Formula, Space group, System, Method, Result
B2 RuAl, -, "ε_[111] = -1%, uniaxial", PET-OMAD-S (machine-learned potential), frequency of the lowest Γ-point optical mode (negative values denote imaginary frequencies) 313.9 1/cm
ordered Mg0.5Zn0.5O, Pm, strained +2.25% in shear between [001] and [010], PBEsol, "frequency of the lowest Γ-point optical mode (negative values denote imaginary frequencies) 80.87 1/cm; ε∞ (isotropic average) 3.877; n_avg (long-wavelength limit, mean over directions) 1.969"
C2 Si1 Ti1, R3m, in the unit cell of HfSiC2, PBEsol, "frequency of the lowest Γ-point optical mode (negative values denote imaginary frequencies) 176.8 1/cm; ε∞ (isotropic average) 13.45; n_avg (long-wavelength limit, mean over directions) 3.667"
O2 S1 Ti1 Y1, P4/mmm, -, PBE, frequency of the lowest Γ-point optical mode (negative values denote imaginary frequencies) -164.6 1/cm